Calculated properties

formula & case & functional & remark & result \\
\hline
O-site N in amorphous In-Zn mixed oxide ([In]:[Zn] = 1:2) & averaged over 3 sites with the defect anion coordinated by 2 In and 1 Zn, EF at the CBM, referenced to ½N₂ and ½O₂ & hybrid DFT (HSE06) & a learned potential made the glass; not checked against measurements, and a related check on crystals missed; a single hole may be bound too weakly & energy required to form the defect in charge state 0 4.70 eV \\
interstitial H near the interface of SiO2 on the polar faces of 4H-SiC (model 3) & 1.7 Å into the 4H-SiC from interface 1, the Si face, (0001), of 4H-SiC against SiO2, bonded to 1 C at charge +1, bonded to 3 Si at charge -1, Fermi level at the VBM of 4H-SiC, against H2 molecules & DFT (r2SCAN) & one site in one model; not checked against measurements & formation energy of the +1 charge state 0.46 eV; formation energy of the 0 charge state 2.41 eV; formation energy of the -1 charge state 3.60 eV \\
interstitial O near the interface of Al2O3 on 4H-SiC(0001) & 0.4 Å into the amorphous Al2O3 from interface 2, the C face, (000-1), of 4H-SiC against Al2O3, bonded to 1 C + 2 Si at charge +2, bonded to 1 Al + 1 C at charge -2, Fermi level at the VBM of 4H-SiC, against O2 molecules & HISS & one site in one model; its depth differs with its charge; not checked against measurements & formation energy of the +2 charge state -3.20 eV \\
Hf_Ga defect near the interface between amorphous HfO₂ and the amorphous InGa₃Zn₂O₈ beneath it & 1.4 Å into the amorphous InGa3Zn2O8 from interface 1, at a site bonded to 5 O, Fermi level at the VBM of amorphous InGa3Zn2O8, against hcp Hf and α-Ga & DFT (r2SCAN) & one site in one model; includes a wider rearrangement of the stack; not converged with the cell's size; not checked against measurements & formation energy of the +1 charge state -6.73 eV \\
H(ads) on Al₃Ta(110) (Al termination, C₂H₅ precoverage 4.3 nm⁻²) & 1.4 nm² surface supercell & rev-vdW-DF2 & this method missed its lab check on clean surfaces & E_f [reference species: H₂(g)] -0.39 eV; ΔΔE_ads vs. clean surface (positive = weaker binding) -0.45 eV \\
interstitial oxygen near the interface of an Al₂O₃ layer on As-terminated In₀.₅Ga₀.₅As(001) & 0.4 Å into the In0.5Ga0.5As from interface 1, the upper As-terminated (001) face of In0.5Ga0.5As against Al2O3, bonded to 3 Al at charge 0, bonded to 3 Al at charge -2, Fermi level at the VBM of In0.5Ga0.5As, against O2 molecules & hybrid DFT (HSE06) & one site in one model; the defect moves or rebonds away from this site; its depth differs with its charge; not checked against measurements & formation energy of the -1 charge state -3.64 eV; formation energy of the -2 charge state -3.14 eV \\
Al_Zn defect near the interface between amorphous Al₂O₃ and the amorphous InGaZn₄O₇ beneath it & 6.9 Å into the amorphous InGaZn4O7 from interface 2, at a site bonded to 4 O, Fermi level at the VBM of amorphous InGaZn4O7, against fcc Al and hcp Zn & hybrid DFT (HSE06) & one site in one model; a hybrid's energy for a metal is a doubtful reference; not checked against measurements & formation energy of the +1 charge state -6.09 eV \\
Hf(HBr)N on Hf/N-terminated HfN(100) & - & optB88-vdW//rev-vdW-DF2 & the same calculation in rev-vdW-DF2 missed its lab check & formation energy referenced to solid Hf and gas-phase HBr, NH₃ and H₂ -0.35 eV \\
adsorbed CH₃O on Mo(110) with preadsorbed CH₂CHCHCH₂ at 1.8 per nm² & 1.12 nm² surface supercell & RPBE//rev-vdW-DF2 & the same calculation in rev-vdW-DF2 missed its lab check on clean surfaces; the layer has a lower arrangement that the search missed & ΔE_form with CH₄, H₂O and H₂ gases as the energy reference 0.44 eV; ΔΔE_ads vs. clean surface (positive = weaker binding) 0.13 eV \\
interstitial H near the SiO₂/Ge(001) interface & 7.2 Å deep on the Ge side of interface 2, 2 Ge bonds for q = +1, 1 Ge bonds for q = -1, EF = E_VBM(Ge), μ from H₂ molecules & hybrid DFT (HSE06) & one site in one model; not checked against measurements & formation energy of the +1 charge state 1.22 eV; formation energy of the 0 charge state 1.69 eV; formation energy of the -1 charge state 1.95 eV \\
N_O defect near the interface between amorphous HfO₂ and the amorphous InGaZn₄O₇ beneath it & 1.9 Å into the amorphous InGaZn4O7 from interface 2, at a site bonded to 1 Ga + 1 In + 2 Zn, Fermi level at the VBM of amorphous InGaZn4O7, against N2 molecules and O2 molecules & hybrid DFT (HSE06) & one site in one model; includes a wider rearrangement of the stack; not converged with the cell's size; not checked against measurements & formation energy of the +3 charge state -1.29 eV; formation energy of the +2 charge state 1.87 eV; formation energy of the +1 charge state 3.31 eV; formation energy of the 0 charge state 4.33 eV; formation energy of the -1 charge state 5.76 eV \\
SiIN(CH₃)₂ adsorbate on a Mo/Si-terminated (110) slab of tetragonal MoSi₂ & - & r2SCAN+rVV10//rev-vdW-DF2 & the same calculation in rev-vdW-DF2 missed its lab check; an adsorbate has partly split; some starts fell apart, so it may be short-lived & formation energy relative to CH₄(g), NH₃(g), SiH₄(g), HI(g) and H₂(g) -0.85 eV \\